Crystal  Space group  Case  Method  Remark  Result
In₄N₃Cl₃  No. 8  +1% biaxial (001) strain at constant perpendicular cell length  PBE  -  energy relative to the unstrained cell 1.309 meV/atom; mean in-plane stress, positive in tension 0.906 GPa
CeAu₄Si₂  No. 65  +3% biaxial (100) strain at constant perpendicular cell length  SevenNet-l3i5 (machine-learned potential)  -  energy relative to the unstrained cell 22.84 meV/atom; mean in-plane stress, positive in tension 5.877 GPa
α-tantalum hemicarbide  No. 164  (0001) plane strained biaxially by -0.5%  revPBE  -  energy relative to the unstrained cell 1.230 meV/atom; mean in-plane stress, positive in tension -2.756 GPa
tetragonal STO  No. 140  +3% [001] uniaxial strain  rigid-ion Morse (force field)  doubtful  energy relative to the unstrained cell 5.217 meV/atom; uniaxial stress, positive in tension 4.491 GPa
Sb₂STe₂  No. 160  (0001) plane strained biaxially by +0.75%  SevenNet-0+D3(BJ) (machine-learned potential)  -  energy relative to the unstrained cell 0.421 meV/atom; mean in-plane stress, positive in tension 0.299 GPa
In2GaAl2P5  Cm  -3% biaxial strain in the (001) plane, other dimensions held  GFN1-xTB (tight binding)  -  energy relative to the unstrained cell 23.02 meV/atom; mean in-plane stress, positive in tension -5.652 GPa
delta-tungsten mononitride  -  (0001) plane strained biaxially by -1%  PET-MAD-S 1.6 (machine-learned potential)  -  energy relative to the unstrained cell 3.766 meV/atom; mean in-plane stress, positive in tension -6.176 GPa
In₂PAs  No. 115  (001) plane strained biaxially by +2.4%  PBE+D3  -  energy relative to the unstrained cell 6.349 meV/atom; mean in-plane stress, positive in tension 1.655 GPa
CoPd  No. 166  (10-10) plane strained biaxially by +0.75%  EAM (force field)  -  energy relative to the unstrained cell 1.237 meV/atom; mean in-plane stress, positive in tension 2.003 GPa
MgV2O4  Imma  +4.5% shear strain between [100] and [001]  PET-OMat-S (machine-learned potential)  -  energy relative to the unstrained cell 6.881 meV/atom; shear stress 4.031 GPa
Rb₂GeS₃  No. 12  (001) plane strained biaxially by +1.5%  PET-OMat-S (machine-learned potential)  -  energy relative to the unstrained cell 1.223 meV/atom; mean in-plane stress, positive in tension 0.383 GPa
SiSn  No. 186  (0001) plane strained biaxially by +0.5%  optB88-vdW  -  energy relative to the unstrained cell 0.633 meV/atom; mean in-plane stress, positive in tension 0.664 GPa
Si2GeSn  R3m  -3% biaxial strain in the (10-10) plane  GFN1-xTB (tight binding)  -  energy relative to the unstrained cell 18.70 meV/atom; mean in-plane stress, positive in tension -3.959 GPa
SrCu₂O₂  No. 141  (110) plane strained biaxially by +2%  PBE  -  energy relative to the unstrained cell 4.555 meV/atom; mean in-plane stress, positive in tension 2.456 GPa
Cd3ZnSSe3  Cm  +1% biaxial strain in the (001) plane  Stillinger-Weber (force field)  -  energy relative to the unstrained cell 1.820 meV/atom; mean in-plane stress, positive in tension 1.135 GPa
MgZnSe₂  No. 156  +0.75% [0001] uniaxial strain  PBEsol  -  energy relative to the unstrained cell 0.295 meV/atom; uniaxial stress, positive in tension 0.561 GPa
MgZnO₂  No. 31  (001) plane strained biaxially by +0.8%  PBE  -  energy relative to the unstrained cell 0.959 meV/atom; mean in-plane stress, positive in tension 1.574 GPa
barium iron tantalate (Ba₂FeTaO₆)  No. 123  +3% biaxial (001) strain at constant perpendicular cell length  PBE  not the ground state; doubtful  energy relative to the unstrained cell 25.23 meV/atom
HfNbO₄  No. 59  +1.5% biaxial (001) strain at constant perpendicular cell length  PBE  doubtful  energy relative to the unstrained cell 8.843 meV/atom
W₂Mo₂STe₇  No. 6  +2% [100] uniaxial strain  rev-vdW-DF2  -  energy relative to the unstrained cell 3.645 meV/atom; uniaxial stress, positive in tension 2.402 GPa
Al2NP  P3m1  -1.2% biaxial strain in the (0001) plane  PBEsol  -  energy relative to the unstrained cell 2.751 meV/atom; mean in-plane stress, positive in tension -2.462 GPa
SnSiO4  C2  +3% uniaxial strain along [001], other dimensions held  PBEsol  -  energy relative to the unstrained cell 1.174 meV/atom; uniaxial stress, positive in tension 0.980 GPa
MgTiO3  C2/m  +3% biaxial strain in the (001) plane  MACE-MPA-0+D3(BJ) (machine-learned potential)  -  energy relative to the unstrained cell 14.81 meV/atom; mean in-plane stress, positive in tension 6.827 GPa
La₃Ni₂B₂N₃  No. 139  (001) plane strained biaxially by +1.2%  MACE-MPA-0 (machine-learned potential)  -  energy relative to the unstrained cell 2.580 meV/atom; mean in-plane stress, positive in tension 2.357 GPa